With optB88-vdW//rev-vdW-DF2, we obtain for the dissociation of adsorbed CH3CH2OH into adsorbed CH2CH2OH and H on Ru(0001) (remark: not checked against measurements) a reaction energy for separately adsorbed reactants and products of -0.11 eV.